We ran r²SCAN on neutral antisite B on the N sublattice (B_N) in tetragonal Y₂CoNiB₂N₂ [#115] (vs. pure elements, 32 atoms/cell) and found that its formation energy is 3.70 eV.
When neutral antisite Co on the Ir sublattice (Co_Ir) in cubic Sc₂IrCo [#225] (vs. pure elements, 32 atoms/cell) is calculated with r2SCAN+rVV10, the formation energy is 1.84 eV.
We ran BLYP on a neutral Zr vacancy (V_Zr) in tetragonal Zr₂TiNi₉ [#123] (vs. pure elements, 48 atoms/cell) (remark: doubtful: it includes the strain energy of another functional's geometry) and found that its formation energy is 0.97 eV.
We ran HSE on a neutral Sc vacancy (V_Sc) in tetragonal YScRhPt [#99] (vs. pure elements, 32 atoms/cell) (remark: doubtful: it includes the strain energy of another functional's geometry) and found that its formation energy is 3.45 eV.
We ran LAK on a neutral Al vacancy (site 6 of 6) in Al3NP2 [P3m1] (48-atom cell, from the pure elements) (remark: doubtful: it includes the strain energy of another functional's geometry) and found that its formation energy is 5.25 eV.
When a neutral La vacancy (V_La) (next to 3 Bi and 3 Te) in monoclinic La₆Bi₃SbTe₂ [#12] (vs. pure elements, 36 atoms/cell) is calculated with HSE (remark: doubtful: it includes the strain energy of another functional's geometry), the formation energy is 2.85 eV.
When neutral antisite Ru on the La sublattice (Ru_La) in tetragonal SrLaRu₂Si₂ [#99] (vs. pure elements, 24 atoms/cell) is calculated with GGA-PBEsol, the formation energy is 3.76 eV.
We ran rev-vdW-DF2 on neutral antisite S on the Te sublattice (S_Te) (site 2 of 5) in monoclinic WMo₃S₃Te₅ [#6] (vs. pure elements, 24 atoms/cell) (remark: doubtful: it includes the strain energy of another functional's geometry) and found that its formation energy is -1.22 eV.